Computed values

low-density a-InGaZnO4 model with ρ = 5.24 g·cm⁻³, O atom (bonded to 1 In, 1 Ga and 1 Zn; to 2 In, 1 Ga and 1 Zn without the defect; 2.94 Å from the defect) at an O vacancy (charge +2; the missing O was bonded to 2 In and 2 Zn; nearest metals In at 2.0 Å, Zn at 2.2 Å, Zn at 2.3 Å, Ga at 3.4 Å and Ga at 3.8 Å); DFT-r2SCAN (remark: not checked against measurements; a learned potential made the glass; includes a lasting rearrangement of the glass; without the cell's charged background, about 0.2 eV higher per unit of positive charge; with the core hole its sign may differ); initial-state ΔBE(O 1s) vs. the O mean in the defect-free film -0.28 eV; initial-state oxygen 1s core-electron binding energy minus that of the same atom without the defect -0.37 eV